Calculated properties

r²SCAN predicts that tetragonal perovskite O3RuSr (I4/mcm, tetragonal) has a DOS within ~0.2 eV of EF of 0.249 states/eV per atom and a spin polarization ratio near the Fermi energy of -90.85 %.
GGA-PBEsol predicts that hexagonal AlAuLa (P-6m2, hexagonal) has a DOS within ~0.2 eV of EF of 0.954 states/eV per atom and a ⟨vF⟩ of 3.310 10⁵ m/s.